First-principles data

Task: estimate the HSE06 result for RuRh3Co2 (11-20) (space group P3m1) (6.6 Å film).
Answer: D(E) averaged from about 0.2 eV below to about 0.2 eV above EF 0.455 states/eV per atom, spin polarization ratio near the Fermi energy -28.18 % and largest on-site spin moment 2.256 μB

Task: estimate the rev-vdW-DF2 result for a (11-20)-oriented slab of BaPdAs (about 9 Å thick).
Answer: D(E) averaged from about 0.2 eV below to about 0.2 eV above EF 0.745 states/eV per atom

Task: estimate the LDA result for V8Co (110) (space group I4/mmm) (12.3 Å film).
Answer: D(E) averaged from about 0.2 eV below to about 0.2 eV above EF 1.195 states/eV per atom

Task: estimate the PBEsol result for Pt2NiIn4 (10-11) (space group R-3m) (10.9 Å film).
Answer: D(E) averaged from about 0.2 eV below to about 0.2 eV above EF 0.517 states/eV per atom

Q: What does HSEsol give for a (10-10)-oriented slab of MgSc3In2 (about 9 Å thick ({211} on the underlying cubic axes), with Pb for the outermost In)?
A: The D(E) averaged from about 0.2 eV below to about 0.2 eV above EF is 0.628 states/eV per atom.

Task: estimate the PBEsol result for TiTaMn (100) (space group I4mm) (10.6 Å film).
Answer: D(E) averaged from about 0.2 eV below to about 0.2 eV above EF 0.902 states/eV per atom, spin polarization ratio near the Fermi energy 10.27 % and largest on-site spin moment 3.399 μB

Q: What does rev-vdW-DF2 give for the (10-10) surface of Ti2NbRu6Al3 (space group P-3m1) (11.1 Å film)?
A: The D(E) averaged from about 0.2 eV below to about 0.2 eV above EF is 0.459 states/eV per atom.

Task: estimate the LDA result for ZrTa5Nb4 (101) (space group P4/mmm) (9.7 Å film).
Answer: D(E) averaged from about 0.2 eV below to about 0.2 eV above EF 1.116 states/eV per atom

Task: estimate the PBEsol result for the (11-20) surface of BaNi3 (space group R-3m) (4.1 Å film).
Answer: D(E) averaged from about 0.2 eV below to about 0.2 eV above EF 1.735 states/eV per atom, spin polarization ratio near the Fermi energy -60.45 % and largest on-site spin moment 0.505 μB

Q: What does HSEsol give for Ag3Cu (space group P-6m2)?
A: The D(E) averaged from about 0.2 eV below to about 0.2 eV above EF is 0.244 states/eV per atom and the Fermi velocity averaged over the Fermi surface is 14.61 10⁵ m/s.

Task: estimate the optB88-vdW result for HfAgCuIn (space group F-43m).
Answer: D(E) averaged from about 0.2 eV below to about 0.2 eV above EF 0.343 states/eV per atom and Fermi velocity averaged over the Fermi surface 7.141 10⁵ m/s

Task: estimate the r2SCAN result for Ti2CoNi2Si4 (space group P3m1).
Answer: D(E) averaged from about 0.2 eV below to about 0.2 eV above EF 0.282 states/eV per atom